Computed values

When FeAlSi (#64) is calculated with r2SCAN, the total magnetic moment per atom is 0.0 μB/atom. We ran HSE06 on YB₃C₃ (#223) and found that its calculated minimum direct band gap is 2.27 eV.